## ordered MgAl0.5Ga1.5GeN4 (Cm)
r2SCAN results
density: 4.877 g/cm3
average nearest-neighbor distance: 1.879 Å
lattice parameter along the a axis: 11.07 Å
cell length b: 6.359 Å
unit-cell parameter c: 6.428 Å
conventional unit-cell parameter β: 125.4 °

## V12Mo2SiGe (Fm-3)
r2SCAN results
density: 6.920 g/cm3
average nearest-neighbor distance: 2.454 Å
lattice parameter along the a axis: 9.538 Å
average distance d_avg from Si to the 12 nearest atoms: 2.647 Å
average distance d_avg from Ge to the 12 nearest atoms: 2.686 Å

## In2Al3GaN6 (indium aluminum gallium nitride) (Pm)
HSE06 results
density: 5.331 g/cm3
average nearest-neighbor distance: 1.930 Å
lattice parameter along the a axis: 4.542 Å
cell length b: 3.231 Å
unit-cell parameter c: 9.855 Å
conventional unit-cell parameter β: 90.03 °

## intermetallic Ag4Al2Ga (Pm)
r2SCAN results
density: 7.873 g/cm3
average nearest-neighbor distance: 2.774 Å
lattice parameter along the a axis: 5.036 Å
cell length b: 2.951 Å
unit-cell parameter c: 15.85 Å
conventional unit-cell parameter β: 96.16 °

## InAl4BP6 (Cm)
HSE06 results
density: 2.949 g/cm3
average nearest-neighbor distance: 2.247 Å
lattice parameter along the a axis: 19.88 Å
cell length b: 3.800 Å
unit-cell parameter c: 6.632 Å
conventional unit-cell parameter β: 109.4 °

## intermetallic MgAl3Sc2Cd2 (Immm)
r2SCAN results
density: 4.518 g/cm3
average nearest-neighbor distance: 2.940 Å
lattice parameter along the a axis: 4.273 Å
cell length b: 4.343 Å
unit-cell parameter c: 16.64 Å
average distance d_avg from Mg to the 14 nearest atoms: 3.160 Å

## Na2BeGeCl6 (R3)
PBEsol results
density: 2.287 g/cm3
average nearest-neighbor distance: 2.276 Å
lattice parameter along the a axis: 6.559 Å
unit-cell parameter c: 19.89 Å
average distance d_avg from Na to the 6 nearest atoms: 2.832 Å

## intermetallic Ti3TaCu2 (P4/mmm)
PBEsol results
density: 8.357 g/cm3
average nearest-neighbor distance: 2.693 Å
average distance d_avg from Ta to the 8 nearest atoms: 2.855 Å

## CdSiAsP (I2_12_12_1)
r2SCAN results
density: 4.537 g/cm3
average nearest-neighbor distance: 2.369 Å
lattice parameter along the a axis: 5.763 Å
cell length b: 5.843 Å
unit-cell parameter c: 10.71 Å
average distance d_avg from P to the 4 nearest atoms: 2.427 Å

## Pd4Fe7PtCo4Ni4 (I4mm)
PBEsol results
density: 10.29 g/cm3
average nearest-neighbor distance: 2.456 Å
lattice parameter along the a axis: 3.951 Å
unit-cell parameter c: 30.65 Å
average distance d_avg from Fe to the 8 nearest atoms: 2.439 Å
average distance d_avg from Pt to the 8 nearest atoms: 2.622 Å

## SiSbS3 (R-3)
rev-vdW-DF2 results
density: 3.512 g/cm3
average nearest-neighbor distance: 2.287 Å
lattice parameter along the a axis: 6.436 Å
unit-cell parameter c: 19.45 Å
average distance between each S atom and its closest neighbour: 2.159 Å

## HfUN2 (hafnium uranium nitride) (P4/mmm)
PBEsol results
density: 14.63 g/cm3
average nearest-neighbor distance: 2.314 Å
average distance d_avg from U to the 6 nearest atoms: 2.328 Å
average distance d_avg from Hf to the 6 nearest atoms: 2.328 Å